alpha-Al2O3 (space group R-3c, rhombohedral), hafnium–zinc complex (Hf_Al–Zn_Al), charge +1, spin 1/2, about C1 symmetry, nucleus: O with 2 Al at 1.86 to 1.88 Å, 1 Hf at 2.09 Å and 1 Zn at 2.12 Å, 3.99 Å from the atom with the most spin
functional: HSE06
remark: HSE06, which gave the structure, may spread the hole too far
p-projected spin magnetization within the atom's PAW sphere: 0.093 electrons

ordered Hf0.5Zr0.5O2 (space group Pc, monoclinic), yttrium substitutional on hafnium, polar orthorhombic phase, Hf and Zr in alternate (001) planes, charge +1, spin 1, about C1 symmetry, nucleus: O with 2 Hf at 2.06 to 2.12 Å and 1 Zr at 2.19 Å, 2.72 Å from the atom with the most spin
functional: HSE06
remark: a lower, rearranged state exists; the defect's images may have set the spin's place
p-projected spin magnetization within the atom's PAW sphere: 0.033 electrons